Crystal; Symmetry; System; Method; Remark; Result; lab value
samarium cobalt germanide (SmCoGe2); Cmcm, No. 63; (130) face, non-spin-polarized; r2SCAN; -; specific surface energy 1.37 J/m2; -
Zr12ZnAl3 intermetallic; Im-3m, No. 229; (111) face; r2SCAN; -; electron work function 4.07 eV; -
Cu3PSeS3; Pmn21, No. 31; -; r2SCAN+rVV10; -; incompressibility 87 GPa; -
GeMo7Si16O48; P2, No. 3; -; r2SCAN+U; the magnetic order is undecided; "maximum on-site magnetic moment 1.06 μB; saturation magnetisation μ_0M_s 0.08 T"; -
Sb(N3)3; R-3; -; r2SCAN+rVV10; -; magnetization M 0.00 μB per atom; -
cesium magnesium sulfide (Cs2MgS2); P-4m2, No. 115; non-spin-polarized; r2SCAN+rVV10; -; "ρ_calc 3.91 g/cc; cohesive energy Ec 3.23 eV atom⁻¹"; -
magnesium ruthenium oxide (Mg3RuO4); I-43m, No. 217; -; r2SCAN; -; "rigidity modulus 107 GPa; elastic modulus 269 GPa"; -
zirconium titanium oxide (Zr5Ti7O24); Pc, No. 7; -; r2SCAN; -; incompressibility 177 GPa; -
chromium titanium oxide (CrTi2O6); Cmmm, No. 65; (100) face; the study of adsorption in BEEF-vdW (on RPBE's structures); -; BEEF-vdW error estimate for E_ads(O) 0.37 eV; -
Mo3CrSi8; P4/mmm; -; r2SCAN; -; magnetization M 0.00 μB per atom; -
WTe4O5F20; P-1, No. 2; -; r2SCAN+rVV10; -; "hole polaron level depth (ε_pol − E_VBM) 2.99 eV; self-trapping energy EST of a hole 1.29 eV"; -
Ag32BiO16N15S8; P1, No. 1; -; r2SCANh; -; theoretical VBM–CBM gap 1.33 eV; -
cadmium orthosilicate (Cd2SiO4); Pnma, No. 62; (112) face; r2SCAN; -; specific surface energy 1.04 J/m2; -
potassium yttrium zirconium selenide (K6YZr4Se10); R3m, No. 160; -; r2SCAN+rVV10; -; "energy per unit area required to peel a layer from the bulk 36.8 meV Å⁻²; exfoliation energy without dispersion correction 31.3 meV Å⁻²"; -
Ag2MgSn3Se2S6 (0001) surface; R-3m, No. 166; -; r2SCAN; -; specific surface energy 0.42 J/m2; -
wurtzite copper(I) iodide; -; -; HSE06; -; "theoretical direct gap Eg^dir 2.75 eV; theoretical band-gap energy (incl. SOC) 2.52 eV"; "CuI (F-43m): band gap = 3.0 eV; CuI (γ, F-43m): band gap = 3.1 eV (direct)"